alpha-SnO, 2D sheet, 1 layer
functional: DFT (LDA)
ionization potential: 5.75 eV
lab value: SnO (P4/nmm): ionisation energy 4.65 eV (film, p-type, measured in air, photoelectron spectroscopy in air)

GeSb₂Se₂Te₂ (R3m, #160), 2D sheet, 2 layers
functional: rev-vdW-DF2
remark: doubtful
ionization potential: 4.91 eV

6H-ZnS(101̄0) surface, 10.8 Å film
functional: HSE06@PBE
ionization potential: 5.83 eV
lab value: ZnS (phase not stated): ionisation energy 7.5 eV (photothreshold)

LiBiCl₄ (C2/m, #12), 2D sheet, 3 layers
functional: PBEsol+D3(BJ)
ionization potential: 7.42 eV

ordered Ga₀.₅Al₀.₅As₀.₅Sb₀.₅(112̄0) surface (P3m1, #156), 8.4 Å film
functional: DFT-PBEsol
ionization potential: 5.08 eV

anticotunnite Na₂S(001) surface, 16.6 Å film
functional: HSE06@PBE
ionization potential: 4.68 eV

GaAlPSb (P3m1), (11-20) surface, 8.2 Å film
functional: DFT-PBEsol
ionization potential: 5.07 eV

ordered Sr₀.₅Ca₀.₅H₂, (010)-oriented film, about 14 Å thick (on the ordered crystal's own axes), with Br for the outermost H
functional: DFT (LDA)
ionization potential: 5.96 eV

ordered SiSe₁.₅S₀.₅, 2D sheet
functional: DFT-PBE
ionization potential: 6.01 eV

In₂AlAs₃(100) surface (I4̄m2, #119), 8.4 Å film
functional: HSE06@PBE
ionization potential: 5.35 eV

beta-Si3N4 (P63/m), (0001) surface, 4.4 Å film
functional: PBE+D3(BJ)
ionization potential: 6.02 eV

ordered Ga₀.₂Al₀.₈P(112̄0) surface (R3m, #160), 5.8 Å film
functional: HSE03
ionization potential: 5.94 eV